First-principles data

A (0001) film of Rh2Ni3 (about 10 Å thick ({111} on the underlying cubic axes), with Co for the outermost Ni) was studied in GGA-PBEsol, where its density of states within about 0.2 eV of the Fermi level equals 1.297 states/eV per atom, its spin polarisation near the Fermi level equals -26.47 % and its largest spin moment on one atom equals 1.985 μB.
Sc3Cu3SiGe2 in P31m, trigonal was studied in HSE12, where its density of states within about 0.4 eV of the Fermi level equals 0.103 states/eV per atom.
A Zr atom occupying a Ba lattice site in BaSi2 (barium disilicide) in P4332, cubic (substitution level 1/8) was studied in HSE, where its net spin moment of the cell equals 2 μB and its largest spin moment on one atom equals 0.839 μB.
Within LDA, Au substituting for Ge in β-Ge3N4 in P63/m (1 in 18) (remark: doubtful: it includes the strain energy of another functional's geometry) is found to have a substitution energy of 6.95 eV.